Simulation summary

Calculations on RbCu2F5 [C2/c] with DFT-r2SCAN yield a largest altermagnetic splitting between spin-up and spin-down bands of 0.22 eV, an average altermagnetic (AM) splitting of opposite-spin bands of 0.048 eV and a stabilization energy of the best altermagnetic state over the best non-altermagnetic state of 4.9 meV per magnetic atom.

With r²SCAN+U, we obtain for Fe2O(PO4) [I41md] a largest altermagnetic splitting between spin-up and spin-down bands of 0.56 eV, an average altermagnetic (AM) splitting of opposite-spin bands of 0.204 eV and a stabilization energy of the best altermagnetic state over the best non-altermagnetic state of 25.7 meV per magnetic atom.

Calculations on CuFeO₅As [C2/c] with DFT-r2SCAN yield a largest altermagnetic splitting between spin-up and spin-down bands of 0.34 eV, an average altermagnetic (AM) splitting of opposite-spin bands of 0.062 eV and a stabilization energy of the best altermagnetic state over the best non-altermagnetic state of 20.9 meV per magnetic atom.